Calculated properties

InGe2Te3 (P-3m1) by PBEsol => C33 76.02 GPa, C44 37.35 GPa, intraband plasma frequency ωp (isotropic average) 4.352 eV, intraband plasma frequency ωp (E ∥ ab) 4.197 eV, ħω_p,c 4.647 eV, direction-averaged ρλ 20.25 10⁻¹⁶ Ω m²
AgPd2Mg (P4/mmm) by LDA => mean atomic volume 15 Å³ per atom
Nb3TiMo4 (P4/mmm) by PBEsol => mean atomic volume 16 Å³ per atom
CaSrF4 (I4_1/amd) by PET-MAD-S 1.6+D3(BJ) (machine-learned potential) => ΔEf -4.3 eV per atom
AuRb4Cl3 (Pm-3m) by PBEsol => directionally averaged hole effective mass (harmonic mean) 0.961 m₀, Voigt–Reuss–Hill shear modulus 7.47 GPa, Young's modulus (Voigt–Reuss–Hill average) 19.19 GPa, C11 35.19 GPa, C12 4.64 GPa
Cs2O (P42/mnm) by PBEsol+D3(BJ) => ΔEf -1.3 eV per atom; vs experimental value: Cs2O (hexagonal, R-3m): formation enthalpy -346 kJ/mol (298 K)
SnSi7 (P-4m2), under biaxial strain of +1.2% in the (001) plane by PBEsol => strain energy 2.789 meV/atom, avg. in-plane stress (+ = tension) 1.702 GPa
Au2Ag3Ca (Imm2) by r²SCAN-L => mean atomic volume 20 Å³ per atom
Nb3Fe (Fm-3m) by r2SCAN (remark: doubtful: a missing or small moment may come from starting with too little spin, or none) => mean atomic volume 16 Å³ per atom
InZnCuBa (R3m) by PBEsol (remark: without LO-TO splitting) => highest-frequency Γ mode without LO–TO splitting 179 cm-1
Pb2MnTeO6 (Fm-3m), on the lattice of Ba2MnTeO6 by HSE06 (remark: without LO-TO splitting) => highest-frequency Γ mode without LO–TO splitting 720 cm-1
FeVF6 (R-3) by r2SCAN => lowest zone-center optical phonon frequency (negative if imaginary) 119.2 cm-1
PtRu3Sc2 (R-3m) by SevenNet-l3i5 (machine-learned potential) => mean atomic volume 17 Å³ per atom
Cu6Ir2HgMg3 (R3m) by PBEsol => polycrystalline longitudinal sound velocity 4.565 km/s, transverse wave speed cT in a polycrystalline solid 2.285 km/s, θD from elastic constants 313.2 K
ZnMg2As2 (P3m1), under biaxial strain of -2.25% in the (0001) plane, other dimensions fixed by HSE12s => computed minimum direct band gap 1.889 eV
Rh2Pd (Immm) by LDA => mean atomic volume 14 Å³ per atom
SnSi4C5 (Imm2) by r2SCAN => computed energy gap 1.2 eV
In3Nb2HfTi6 (Cmmm) by HSE06 => mean atomic volume 19 Å³ per atom
PdTe (R3m) by OFR2 => density of states within about 0.2 eV of the Fermi energy 0.442 states/eV per atom
AlMn (P4/mmm) by HSE06 => net spin moment 1.8 μ_B/atom
LiAgAl2Te4 (I-42m) by PBEsol => computed energy gap 1.2 eV
Zn2Ca (Imma) by r2SCAN => electron-phonon coupling parameter 0.376, mean free path of electrons at 300 K 7.742 nm
BeZnTeS (Cm) by PET-OMAD-S (machine-learned potential) => ΔEf -0.6 eV per atom
Hg3S2Se (Pmn21) by PBEsol => bulk modulus B 57 GPa
Sn2Al3RuSc3 (P-62m) by PBEsol (remark: without LO-TO splitting) => highest-frequency Γ mode without LO–TO splitting 374 cm-1
wurtzite CdSe (P6_3mc), under biaxial strain of -1% in the (10-10) plane by PET-OMat-S (machine-learned potential) => strain energy 1.251 meV/atom, avg. in-plane stress (+ = tension) -0.677 GPa
RbAsS2 (Cc) by SCAN+rVV10 (remark: doubtful) => directionally averaged hole effective mass (harmonic mean) 2.025 m₀
NiPdP (P-62m) by r2SCAN => ΔEf -0.5 eV per atom
TiNb2CN2 (P3m1) by PBEsol => ΔEf -1.0 eV per atom
Al2In2PSb3 (Pmm2) by HSE06 => highest phonon frequency at q = 0 for the cell used in the calculation 388.2 cm-1
W2CdBaO8 (I-4m2) by HSE06 (remark: without LO-TO splitting) => highest-frequency Γ mode without LO–TO splitting 1015 cm-1
CdZn4Se4Te (R3m), -0.8% biaxial strain in the (11-20) plane by PBEsol => strain energy 0.964 meV/atom, avg. in-plane stress (+ = tension) -0.820 GPa